First-principles data

Within optB88-vdW, monoclinic Ba4Zn5Bi (space group #12) (remark: doubtful: the cell and its end members may not have kept one structure) is found to have a mixing energy relative to Ba2Zn3 and Ba2Bi3 in the Immm structure of 6.180 meV per atom.